DFT results

Crystal	Symmetry	Case	Functional	Result
Co3FeZn4	#123	-1.5% biaxial strain in the (001) plane	SevenNet-0 (machine-learned potential)	E(ε) − E(0) 3.511 meV atom⁻¹; mean in-plane stress σ∥ (positive = tensile) -3.212 GPa
CNVW	#156	+1.6% uniaxial strain along [1-100], other dimensions held	MACE-MPA-0 (machine-learned potential)	E(ε) − E(0) 3.218 meV atom⁻¹; uniaxial stress σ (positive in tension) 6.645 GPa
CoFeMn2	#38	+1% biaxial strain in the (001) plane, other dimensions held	PET-MAD-S 1.6 (machine-learned potential)	E(ε) − E(0) 3.806 meV atom⁻¹; mean in-plane stress σ∥ (positive = tensile) 5.867 GPa
In5AlP4As2	P3m1	+2% biaxial strain in the (11-20) plane	GFN1-xTB (tight binding)	E(ε) − E(0) 6.526 meV atom⁻¹; mean in-plane stress σ∥ (positive = tensile) 2.035 GPa